* V_O near the a-SiO2/β-Ga2O3(-201) interface, 2.9 Å into β-Ga2O3 from interface 1, site bonded to 4 Ga: TASK (remark: one site in one model; a metastable level in HSE06; the same calculation in HSE06 missed its lab check) charge transition level (CTL) +1/0 with the β-Ga2O3 VBM set to zero 1.78 eV, charge transition level (CTL) 0/-1 with the β-Ga2O3 VBM set to zero 3.68 eV